DFT results

| Crystal | Space group | System | Functional | Atomic volume [Å^3/atom] |
|---|---|---|---|---|
| SrHg2InBi | C2/m | +1% biaxial strain in the (010) plane | PBEsol | 28.5 |